{"compound": "dissociation of adsorbed MoI into adsorbed Mo and I on Mo(110) with 14.3 preadsorbed Si atoms per nm²", "system": "cell cross-section 1.12 nm^2", "method": "rev-vdW-DF2", "remark": "the surface itself rearranges; the layer rearranges into a higher form than its reference, and a lower one may exist", "transition-state Mo–I bond length for the bond being broken [Å]": 3.65, "modulus of the imaginary harmonic frequency of the transition structure on a rigid slab [cm^-1]": 20, "q_Bader(ads) at the TS [e]": -0.15, "change in forward activation energy on including zero-point energy [eV]": -0.01}